Calculated properties

FeCuSe2 [P-42m, tetragonal], Pt-on-Cu substitution (Pt(Cu)) (6-fold site), 1-in-8 replacement by vdW-DF-cx => theoretical energy of the lowest unoccupied state relative to the highest occupied state 0.000 eV
CsClF6 [R-3m, rhombohedral], Se-on-Cl substitution (Se(Cl)), 1-in-4 replacement by hybrid DFT (HSE06) => theoretical energy of the lowest unoccupied state relative to the highest occupied state 1.978 eV, net μ_spin per cell 1 Bohr magnetons, largest atomic spin magnetic moment 0.160 Bohr magnetons